{"compound": "Cu6NiS7", "space_group": "R3, #146", "method": "DFT-r2SCAN", "enthalpy of formation [eV per atom]": -0.3}
{"compound": "Ti2NiP2", "space_group": "P21/m, #11", "method": "DFT-r2SCAN", "total magnetic moment per atom [Bohr magnetons per atom]": 0.0}
{"compound": "rock-salt barium telluride", "space_group": "Fm-3m, #225", "method": "HSEsol", "enthalpy of formation [eV per atom]": -2.0, "lab value": "formation enthalpy = -269.6 kJ/mol"}
{"compound": "Na3Fe2O3N", "space_group": "P21, #4", "method": "DFT-r2SCAN", "average volume per atom [Å³ per atom]": 13}